DFT results

Co2Be in I4/mcm, No. 140 (double counting: fixed, bands: pbesol, kelvin: 600) was studied in PBEsol+DMFT at 600 K with a fixed double counting, paramagnetic, where its paramagnetic DMFT band gap equals 0.0 eV, its DMFT mass enhancement equals 1.95, its Sommerfeld constant per formula unit calculated within DMFT equals 50.4 mJ/(mol K²), its maximum persistent local moment μ_loc (one Cartesian component, paramagnetic DMFT) equals 0.60 Bohr magnetons and its maximum root-mean-square z component of the instantaneous local moment in DMFT equals 1.48 Bohr magnetons.
ZrCoRh2 in Cmcm, No. 63 (double counting: fixed, bands: r2scan, kelvin: 600) was studied in r2SCAN+DMFT at 600 K with a fixed double counting, where its DMFT magnetic-ion character of the band-edge states (lesser of the two edge values, 0 if there is no gap or a broad band defines it) equals 0.00 %.
Within r2SCAN+rVV10, the (103) face of Be4P2S in P4_2/nmc, No. 137 is found to have a surface energy per unit area of 0.93 J m-2.
Within r2SCAN meta-GGA, WGa9 in Cm is found to have a magnetization M of 0.00 μ_B/atom.